1. monoclinic HfO₂ (P2₁/c), complex formed by Nb on the Hf site and the F interstitial (Nb_Hf–Fᵢ), charge -2, spin 1, about C1 symmetry, nucleus: Hf with 7 O at 2.07 to 2.23 Å, 3.47 Å from the atom with the most spin: DFT-HSE06 (remark: hardly checked against measurements for such a metal; the isotropic part lacks core polarization) principal ¹⁷⁷Hf hyperfine value (smallest in size) 5.78 MHz, principal ¹⁷⁷Hf hyperfine value (middle in size) 6.18 MHz, principal ¹⁷⁷Hf hyperfine value (largest in size) 6.63 MHz